Calculated properties

Calculations on a Si–O defect pair (Si_Ga–O_P) in cubic gallium(III) phosphide (charge +1, spin 1/2, about Cs symmetry, nucleus: P with 4 Ga at 2.33 to 2.38 Å, 2.33 Å from the atom with the most spin, mean of 2 alike) with PBEsol on HSE06 geometries (remark: this charge is never the stable one; the isotropic part lacks core polarization; in a test radical the isotropic part was over 25% off the all-electron value) yield an isotropic ³¹P hyperfine coupling a of 21.4 MHz and an axial ³¹P hyperfine coupling b (A∥ = a + 2b) of 9.32 MHz.
Calculations on an O–O defect pair (O_P–O_P) in ZB indium(III) phosphide (charge +1, spin 1/2, about Cs symmetry, nucleus: P with 4 In at 2.56 to 2.63 Å, 4.46 Å from the atom with the most spin, mean of 2 alike) with PBEsol on HSE06 geometries (remark: this charge is never the stable one; the isotropic part lacks core polarization; in a test radical the isotropic part was over 25% off the all-electron value) yield an isotropic ³¹P hyperfine coupling a of 34.9 MHz and an axial ³¹P hyperfine coupling b (A∥ = a + 2b) of 5.48 MHz.